First-principles data

According to HISS, H interstitial in low-density amorphous InGaZnO₄ (4.75 g/cm³) (mean over sites, Fermi level at the conduction band minimum, against ½H2) (remark: a learned potential made the glass; not checked against measurements) has an energy required to form the defect in charge state +1 of -0.21 eV and a DFE in charge state -1 (hydride only in charge state -1) of 0.39 eV. At the r2SCAN on r2SCAN+rVV10 geometries level, a surface Co atom (bonded to H and 7 Si; 0.5 Å below the adsorbate-free surface's top heavy atom) beside reacted SiH4 (split into SiH3 (on Co) and H (on Co and Si)) on adsorbate-free CoSi₂(111) cut to expose an intact Si-Co-Si sandwich layer (coverage 0.91 per nm²) (remark: other products may be lower) shows an initial-state Bader charge of Co (no core hole) of -0.90 e and a QTAIM charge of Co in the presence of the core hole, including the hole's charge of -0.65 e. According to B2GP-PLYP-D3(BJ)//ωB97X-D3(BJ), gaseous Ni(CO)2(PMe3) (name: dicarbonyl(trimethylphosphine)nickel) (remark: not checked against measurements; the double hybrid and the other functionals disagree; spin-contaminated) has an EA_vert of -1.20 eV, an adiabatic electron affinity (AEA) of -0.86 eV and a VDE (anion) of -0.73 eV. At the DFT (PBEsol) level, monoclinic (P21/c) ZrO2 with Sc on 6.25% of the cation sites and V on 6.25% of the cation sites (stress-free, one quasi-random Zr28Sc2V2O64 cell) (remark: not checked against measurements) shows a tr(ε∞)/3 of 5.54. According to transition-state theory on rev-vdW-DF2//r2SCAN+rVV10 (no better than guessing on published processes), the initial uptake of HfCl4 after the inhibitor iodoethane (100 Pa; a layer with a one-molecule gap in each cell wherever it stays) on bare W(110) vs. amorphous Si₃N₄, NH₂ and NH densities 4.3 and 4.3 nm⁻² (precursor at 10 Pa) (remark: this method missed its lab check on sticking probabilities; first steps on ideal surfaces, not a film's selectivity; one patch of a glass that a learned potential made; the limits are for a further step that takes 1 s or no time; the slab has a lower form; this approach missed its lab check on selectivity; uptake on Si3N4 may be too high; uptake on W(110) may be too high) has a minimum log10 ratio of the uptake rate on W(110) to that on Si₃N₄ at 350 °C of -2.7 and an upper limit of log10(R_W(110)/R_Si₃N₄) for uptake at 350 °C of 0.0. According to r2SCAN+rVV10, the reaction Si-H* + SiH3(NiPr2) → Si-SiH3* + HNiPr2 (ligand exchange on a hydrogen-ended surface) on Si₀.₅Ge₀.₅(100)-(2×1):H surface (one H per dimer atom) (1.22 nm² cell) (remark: one random arrangement of the alloy) has a zero-point correction to Ea from the adsorbed state of 0.11 eV, a ZPE(TS) − ZPE(separated reactants) of 0.12 eV, a zero-point vibrational energy (ZPVE) correction to the adsorption energy of the reactant before it reacts of 0.01 eV and a zero-point vibrational energy (ZPVE) correction to the reaction energy between separated reactants and separated products of 0.07 eV. According to r2SCAN on r2SCAN+rVV10 geometries, an O atom (bonded to C, and to In of the surface; accepting an H bond from O) of intact adsorbed acetylacetone (enol) on bare, unpassivated (110) InP (coverage 0.68 per nm²) (remark: less sure, as electrons probably drifted into a level that the hole pulls down) has a QTAIM charge of O in the presence of the core hole, including the hole's charge of -0.76 e and an adsorbate's uptake of Bader electrons in response to core ionisation (overstates the charge transfer) of 0.26. At the PBEsol + SOC + Landauer transport level, the (303̄1)[12̄10] symmetric tilt grain boundary of hcp Re (remark: the same calculation in r2SCAN missed its lab check; may depend on the cell's size) shows an area-normalized resistance of 1.18 fΩ m², an electron reflection coefficient R (mean) of 52.9 % and a Landauer conductance per unit area of 0.4504 ×10¹⁵ S/m². At the rev-vdW-DF2 level, an ordered monolayer of the thiol C2H6S (R-SH → RS* + ½ H2, R = ethyl) on clean copper (100) surface (3.94 molecules per nm², 1 per cell) (remark: not checked against measurements) shows a φ (uncoated substrate) of 4.81 eV. According to one-shot HSE06 on r2SCAN+rVV10 orbitals and geometries, a polar o-phase (Pca21) Hf₀.₅Zr₀.₅O₂ (101) film with 8 layers of metal ions and vacuum on both sides (polar axis c, Hf and Zr in alternate planes, with 2 × (F⁻ added on the positive face and O replaced by F on the negative face) per 37 Å² cell) (remark: not checked against measurements) has an E(parent bulk) − E(monoclinic P21/c bulk) of 66.1 meV per cation. At the r2SCAN+rVV10 level, a Ru atom (in HO4Ru; bonded to 4 O) of reacted RuO4 (turned into HO4Ru (with H from the slab, on Ru)) on Ru(0001), with a full layer of H in fcc hollows (coverage 0.99 per nm²) (remark: other products may be lower) shows a shortest Ru–O bond of 1.68 Å, a largest bond length d(Ru–O) of 1.90 Å and a height relative to the topmost heavy atom of the surface before adsorption of 3.4 Å. At the binary-encounter-Bethe (BEB) theory on Hartree-Fock orbitals with an ωB97M-V threshold level, gaseous Mo(NtBu)2H (name: bis(tert-butylimido)hydridomolybdenum) (remark: not checked against measurements; Hartree-Fock's electronic state may differ from DFT's) shows a total ionisation cross section σ_ion for 50 eV electrons of 27.5 Å², a total ionisation cross section σ_ion for 70 eV electrons of 29.4 Å², a total ionisation cross section σ_ion for 100 eV electrons of 28.8 Å², a total ionisation cross section σ_ion for 200 eV electrons of 23.0 Å², a total ionisation cross section σ_ion for 500 eV electrons of 13.5 Å² and a total ionisation cross section σ_ion for 1000 eV electrons of 8.22 Å². According to r2SCAN meta-GGA, the Σ9(111)/(1̄1̄5)[11̄0] asymmetric tilt GB in fcc Au has a smallest distance between two Au atoms of 2.76 Å. At the HSE06-D3(BJ)//r2SCAN+rVV10 level, the reaction O-H* + HfI4 → O-HfI3* + HI at a full inhibitor layer of aniline (bound by aniline + OH* → C6H6N* + H2O; 4.2 per nm²) on amorphous HfO₂ surface with an OH density of 6.7 nm⁻² (1.19 nm² cell) (remark: not checked against measurements; a higher saddle may lie on the way; one patch of a glass that a learned potential made) shows a TS energy relative to separated reactants of 1.48 eV, an ETS − EIS, with the adsorbed state as initial state (IS) of 2.32 eV and a ΔETS, inhibited minus uninhibited surface, each at its best site of 4.09 eV. At the RPBE//rev-vdW-DF2 level, the reaction 3 Mo(N(CH3)2)4(g) + SiCl4(g) → Mo3Si(s) + 12 CH3NCH2(g) + 4 H2(g) + 4 HCl(g) (remark: this method missed its lab check, putting depositions too far uphill) shows a ΔEel for the reaction of 8.53 eV, a reaction free energy ΔG(T = 200 °C, pi = 1 bar for each gas) of -4.79 eV, a reaction free energy ΔG(T = 300 °C, pi = 1 bar for each gas) of -7.14 eV and a reaction free energy ΔG(T = 400 °C, pi = 1 bar for each gas) of -9.51 eV. At the rev-vdW-DF2 on r2SCAN+rVV10 geometries level, one CO molecule in OSG (SiCOH) with two methyl groups per three Si atoms (modeled as Si₂₇C₁₈O₄₅H₅₄) (at one cell's bottleneck, centred 2.22 Å from the nearest atom of the undisturbed glass, closest contact C to H 2.38 Å) (remark: not checked against measurements; the glass is a bond-switching model; a lower path may be missing; the top is approximate, as no saddle converged) shows an activation energy of permeability (peak of the lowest-barrier path across the glass, gas-phase reference) of 0.06 eV and an activation energy for diffusion, from the most stable site to the top of the easiest path through the glass of 0.34 eV. According to DFT (PBEsol), tetragonal (P42/nmc) Hf₀.₅Zr₀.₅O₂ doped with 3.12 at.% Ge (cation basis) (stress-free, one quasi-random Zr16Hf15GeO64 cell) (remark: not checked against measurements) has a shortest pseudocubic lattice parameter of 5.053 Å, an intermediate axis length of the pseudocubic unit cell of 5.055 Å and a longest cell edge in the pseudocubic setting of 5.168 Å. At the ωB97M-V/SMD//B3LYP-D4 with 12 explicit outer waters level, aqueous-phase [TiCl(OH)(H₂O)₄]2+ (octahedral, singlet) shows a total IAO charge on the outer water molecules of 0.86 e. At the HSE06//r2SCAN+rVV10 level, AlN(10-10), with one NH2 on each top Al and one H on each top N, after adsorbing 4.3 HF per nm² (0.93 nm² cell) shows a surface-modification-induced change in vacuum level relative to the electrostatic potential at the slab center of -0.30 eV. At the RPBE//r2SCAN+rVV10 level, the reaction Sc* + 3 F* + HCl(g) → Sc vacancy + ScF2Cl(g) + HF(g) at a top Sc atom (originally bonded to 5 F) on ScF₃(100) at its fivefold site (1.62 nm² cell) (remark: r2SCAN+rVV10 missed its lab check on which materials etch; the vacancy's form may be peculiar to r2SCAN+rVV10) shows an overall ΔE per removed atom of 4.77 eV. At the r2SCAN+rVV10 level, a (100) superlattice of rutile TiO2 and HfO2 (3 and 3 cation planes in turn, stress-free, space group P2) (remark: not checked against measurements) shows an average Ti bond length of 1.941 Å, a shortest Ti bond length of 1.852 Å, an effective coordination number (ECN) of titanium of 5.2, a maximum atomic displacement of Ti relative to its ideal position of 0.25 Å, an average Hf bond length of 2.069 Å and a shortest Hf bond length of 2.058 Å. At the r2SCAN+rVV10//rev-vdW-DF2 level, the reaction AlH(CH3)F* → AlHF* + CH3* on Al-terminated RuAl(100) (remark: this method puts whole depositions too far uphill) shows a ΔrE for separately adsorbed species of 0.98 eV. At the PBEsol on r2SCAN geometries level, copper diffusing by the vacancy mechanism in tungsten hemicarbide [P3̄1m, trigonal] (on W's site, paired with a vacancy of W) (remark: the same calculation in r2SCAN missed its lab check) shows a Q at fixed vacancy concentration of 2.66 eV. At the LAK on r2SCAN geometries level, an O atom (bonded to 1 In and 2 Ga; 2.86 Å from the defect) at interstitial H (charge -1; as H on metal; nearest metals Zn at 1.6 Å, In at 2.3 Å, In at 2.6 Å, Ga at 3.4 Å and In at 3.6 Å) in amorphous oxide with a metal composition of In:Ga:Zn = 2:2:1 (remark: such values missed their lab check; a learned potential made the glass; usually not the lowest form at this charge) shows a ¹⁷O QCC (C_Q) of 5.23 MHz. According to CCSD(T)//PBE0-D3(BJ), the gas-phase reaction Rh(Me-amd)(cod) + NH3 → Rh(NH2)(cod) + HMe-amd (Me-amd: N,N'-dimethylacetamidinato, cod: 1,5-cyclooctadiene) (remark: not checked against measurements) has a ΔH_rxn at 298 K of 149.0 kJ mol⁻¹. At the rev-vdW-DF2 level, CHOH adsorbed on Si-terminated IrSi(011) (axes b < a < c) shows a nearest-neighbour C_ads–Ir_surf distance of 2.07 Å, a carbon–hydrogen bond length in the adsorbate of 1.10 Å, a carbon–oxygen bond length in the adsorbate of 1.36 Å and an oxygen–hydrogen bond length in the adsorbate of 0.98 Å. According to r2SCAN+rVV10, an N atom (bonded to 3 C and Al) of intact adsorbed AlH3(NMe3) on bare, unpassivated (110) NiAl (coverage 1.08 per nm²) has a N–C bond length of 1.48 Å, a N–Al bond length of 2.07 Å and a height relative to the topmost heavy atom of the surface before adsorption of 3.6 Å. According to r2SCAN meta-GGA, an O atom (bonded to 1 In and 2 Zn at 1.90 to 2.08 Å) in amorphous ternary oxide containing indium and zinc in a mole ratio of 1 to 1 (defect-free, quenched sample 4) (remark: such values missed their lab check; a learned potential made the glass) has a ¹⁷O QCC (C_Q) of 4.20 MHz and an asymmetry parameter of the nuclear quadrupole interaction of 0.50. At the ωB97M-V//ωB97X-D3(BJ) level, the gas-phase DEA reaction SiFClI + e⁻ → SiClI + F⁻ (remark: not checked against measurements) shows a thermodynamic threshold energy at 0 K of 1.22 eV. According to optB88-vdW//rev-vdW-DF2, Rh(acac)(CO) adsorbed on Si-terminated MnP-type RhSi(011) (axes b < a < c) (acac: acetylacetonate) (remark: the same calculation in rev-vdW-DF2 missed its lab check) has a ΔEf [Rh(s), CH₄(g), H₂O(g), H₂(g) reference] of 4.70 eV. At the TASK on r2SCAN geometries level, InGaZnO₄:Nb (R3m, 11.1% substitution on the Zn site, [Nb] = 1.4×10²¹ cm⁻³) (crystal with Ga and Zn in separate layers, periodic array of neutral dopants, at the undoped r2SCAN lattice, no spin-orbit coupling) (remark: not checked against measurements) shows a mean energy of the lowest majority-spin Nb d level in the conduction band (above the valence band edge) of 3.71 eV, a bottom of the lowest majority-spin Nb d level in the conduction band (above the valence band edge) of 3.60 eV, a top of the lowest majority-spin Nb d level in the conduction band (above the valence band edge) of 3.77 eV, an occupancy of the lowest majority-spin Nb d resonance in the conduction band of 100 % and a share on Nb of the lowest majority-spin Nb d level in the conduction band of 73 %. At the transition-state theory with Eckart tunneling on ωB97M-V//ωB97X-D3(BJ) level, the gas-phase protolysis Si(CH3)3(N(CH3)2) + N2H4 → Si(CH3)3(NHNH2) + HN(CH3)2 (remark: this method missed its lab check on rates) shows a log10 of the reaction efficiency k/k_coll at 100 °C in the high-pressure limit of -23.7, a log10 of the reaction efficiency k/k_coll at 200 °C in the high-pressure limit of -20.0, a log10 of the reaction efficiency k/k_coll at 300 °C in the high-pressure limit of -17.6 and a log10 of the reaction efficiency k/k_coll at 400 °C in the high-pressure limit of -15.8.